Simulation summary

## BaC2O6Pd [R-3m]
HSE results
remark: doubtful: it includes the strain energy of another functional's geometry
ΔE_f: -1.50 eV/atom

## TiNBr [R-3m], +1.5% biaxial strain in the (0001) plane
r2SCAN+D3(BJ) results
lattice strain Δd/d_0 of the (0001) planes: -0.934 %

## S4SiY5 [I4/m]
rMS-RPBEl results
remark: doubtful: it includes the strain energy of another functional's geometry
ΔE_f: -1.78 eV/atom

## SrZnGe2O6 [R-3]
r²SCAN results
m_h* (harmonic average over directions): 2.245 m_0
Hill shear modulus: 55.72 GPa
isotropic Young's modulus in the Voigt–Reuss–Hill (VRH) scheme: 144.3 GPa
elastic tensor component C11: 280.9 GPa
elastic tensor component C12: 99.40 GPa

## C5H7N3O3 [P21/c], P = 4 GPa
HSE06+D3(BJ) results
calculated band gap E_g: 2.81 eV

## Cd2Mg2S3Se [R3m]
GGA-PBEsol results
extinction coefficient at 193 nm: 1.650

## C4Cl3CoO4Pb [R3]
PET-OMat-S+D3(BJ) (machine-learned potential) results
mean atomic volume: 20.8 Å^3/atom

## Al5Rh4Ta [P4/mmm]
PET-OMAD-S (machine-learned potential) results
elastic tensor component C44: 116.8 GPa
Poisson's ratio (Voigt–Reuss–Hill average): 0.278
aggregate compressional wave velocity V_P: 5.954 km/s
polycrystalline shear wave velocity: 3.302 km/s
Debye temperature from elastic constants: 457.1 K